Within RPBE//rev-vdW-DF2, MoO2Br2 adsorbed on Mo(110) with an B precoverage of 23.2 nm⁻² (surface cell area 1.12 nm²) (remark: the same calculation in rev-vdW-DF2 missed its lab check on clean surfaces; a ligand has nearly left the adsorbed molecule; it may split as it lands) is found to have a change in adsorption energy relative to the clean surface (positive = weaker binding) of 2.86 eV.
Within r2SCAN+rVV10//rev-vdW-DF2, CH3OH* on Rh(211) with C5H5 preadsorbed at 1.7 nm⁻² (surface cell area 1.78 nm²) (remark: the same calculation in rev-vdW-DF2 missed its lab check on clean surfaces; the search may have missed a lower arrangement of the layer; the slab's lower magnetic state isn't used; the clean surface's cell may differ in width) is found to have a change in adsorption energy relative to the clean surface (positive = weaker binding) of 0.12 eV.
Within RPBE//rev-vdW-DF2, RhCl(CO)2/RhSi(011) (MnP-type, b < a < c setting, Si-terminated) with 7.6 Cl/nm² preadsorbed (surface cell area 1.58 nm²) (remark: the same calculation in rev-vdW-DF2 missed its lab check on clean surfaces; the layer rearranges into a higher form than its reference, and a lower one may exist; an adsorbed state may be short-lived; it may split as it lands) is found to have a change in adsorption energy relative to the clean surface (positive = weaker binding) of 2.66 eV.
Within optB88-vdW//rev-vdW-DF2, Ru(EtCp)2 adsorbed on Al-terminated RuAl(100) precovered with 22.3 Ru per nm² (surface cell area 1.61 nm²) (remark: the same calculation in rev-vdW-DF2 missed its lab check on clean surfaces; an adsorbate's ring lies on the surface, and has nearly left its metal; it may split as it lands; the search may have missed a lower arrangement of the layer; it binds differently on the clean surface) is found to have a change in adsorption energy relative to the clean surface (positive = weaker binding) of -4.24 eV.
Within r2SCAN+rVV10//rev-vdW-DF2, SiH2Cl on EtCp-precovered (1.9 nm⁻²) Co/Si-terminated CoSi(100) (surface cell area 1.56 nm²) (remark: the same calculation in rev-vdW-DF2 missed its lab check on clean surfaces; the slab's lower magnetic state isn't used; the clean surface's cell may differ in width) is found to have a change in adsorption energy relative to the clean surface (positive = weaker binding) of 0.12 eV.
Si2H6 adsorbed on Si-terminated CoSi2(111) precovered with 2.7 Me-amd per nm² (1.49 nm² cell, Me-amd: N,N'-dimethylacetamidinate) was studied in rev-vdW-DF2 (remark: this method missed its lab check on clean surfaces; the layer has a lower arrangement that the search missed; the clean surface's cell may differ in width), where its change in adsorption energy relative to the clean surface (positive = weaker binding) equals -0.29 eV.
Within rev-vdW-DF2, HCHO on Ru(0001) with 1.9 preadsorbed MeCp ligands per nm² (surface cell area 1.59 nm²) (remark: this method missed its lab check on clean surfaces; the clean surface's cell may differ in width) is found to have a change in adsorption energy relative to the clean surface (positive = weaker binding) of -0.04 eV.
Within optB88-vdW//rev-vdW-DF2, atomic H adsorbed on Ni/Si-terminated NiSi(111) precovered with 1.9 dmap per nm² (1.54 nm² cell, dmap: 1-dimethylamino-2-propoxide) (remark: the same calculation in rev-vdW-DF2 missed its lab check on clean surfaces; the layer rearranges into a lower form than its reference; the clean surface's cell may differ in width) is found to have a change in adsorption energy relative to the clean surface (positive = weaker binding) of 0.00 eV.
Within RPBE//rev-vdW-DF2, HI adsorbed on Ir(111) precovered with 3.1 acac per nm² (1.61 nm² cell, acac: acetylacetonate) (remark: the same calculation in rev-vdW-DF2 missed its lab check on clean surfaces; an adsorbed state may be short-lived; the layer has a lower arrangement that the search missed; the search may have missed a lower arrangement of the layer; the clean surface was searched harder than the layer; the clean surface's cell may differ in width; it binds differently on the clean surface) is found to have a change in adsorption energy relative to the clean surface (positive = weaker binding) of 0.24 eV.
Within rev-vdW-DF2, the AlH(CH3)2 adsorbate on an Al3Sc(111) slab with Al/Sc termination and 3.0 preadsorbed C5H5 per nm² (surface cell area 2.03 nm²) (remark: this method missed its lab check on clean surfaces; the surface itself rearranges; an adsorbed state may be short-lived; may include a further rebuilding of the surface; the clean surface's cell may differ in width) is found to have a change in adsorption energy relative to the clean surface (positive = weaker binding) of 0.34 eV.
NbCl5 adsorbed on Si-terminated NbSi2(10-12) precovered with 9.8 H per nm² (1.53 nm² cell) was studied in RPBE//rev-vdW-DF2 (remark: the same calculation in rev-vdW-DF2 missed its lab check on clean surfaces; the surface itself rearranges; the layer rearranges into a higher form than its reference, and a lower one may exist; it may split as it lands), where its change in adsorption energy relative to the clean surface (positive = weaker binding) equals 1.44 eV.
Within optB88-vdW//rev-vdW-DF2, NiCp(NO) adsorbed on Ni-terminated δ-Ni2Si(100) (axes b < a < c) precovered with 5.7 CH3 per nm² (surface cell area 1.05 nm²) (remark: the same calculation in rev-vdW-DF2 missed its lab check on clean surfaces; the layer rearranges into a higher form than its reference, and a lower one may exist; an adsorbate's ring lies on the surface, and has nearly left its metal; it binds differently on the clean surface) is found to have a change in adsorption energy relative to the clean surface (positive = weaker binding) of 1.14 eV.
TiCl4(ads) on Al3Ti(110) (Al-term., 7.1 CH3/nm² preadsorbed) (surface cell area 1.4 nm²) was studied in r2SCAN+rVV10//rev-vdW-DF2 (remark: the same calculation in rev-vdW-DF2 missed its lab check on clean surfaces; the layer has a lower arrangement that the search missed; the layer is metastable; it binds differently on the clean surface), where its change in adsorption energy relative to the clean surface (positive = weaker binding) equals 2.11 eV.
adsorbed Ni(CO)4 on NiAl(110) (mixed Al/Ni termination, CH3 precoverage 3.2 nm⁻²) (surface cell area 0.94 nm²) was studied in r2SCAN+rVV10//rev-vdW-DF2 (remark: the same calculation in rev-vdW-DF2 missed its lab check on clean surfaces; it may split as it lands), where its change in adsorption energy relative to the clean surface (positive = weaker binding) equals -0.16 eV.
Al(CH3)3(ads) on Al3Ta(110) (Al-term., 3.6 N(CH3)2/nm² preadsorbed) (surface cell area 1.4 nm²) was studied in RPBE//rev-vdW-DF2 (remark: the same calculation in rev-vdW-DF2 missed its lab check on clean surfaces; it may split as it lands; an adsorbed state may be short-lived; it binds differently on the clean surface), where its change in adsorption energy relative to the clean surface (positive = weaker binding) equals 0.54 eV.
SiH3SiHSiH3 adsorbed on Ru/Si-terminated CsCl-type RuSi(110) precovered with 3.1 PF3 per nm² (surface cell area 0.97 nm²) was studied in r2SCAN+rVV10//rev-vdW-DF2 (remark: the same calculation in rev-vdW-DF2 missed its lab check on clean surfaces; an adsorbate has partly split; an adsorbed state may be short-lived; a bond is so stretched that an adsorbate may be little more than its pieces), where its change in adsorption energy relative to the clean surface (positive = weaker binding) equals 1.20 eV.
Within RPBE//rev-vdW-DF2, SiH3CH3 on NiSi2(111) with Si termination and an Ni precoverage of 15.6 per nm² (surface cell area 1.15 nm²) (remark: the same calculation in rev-vdW-DF2 missed its lab check on clean surfaces; it binds differently on the clean surface) is found to have a change in adsorption energy relative to the clean surface (positive = weaker binding) of -1.00 eV.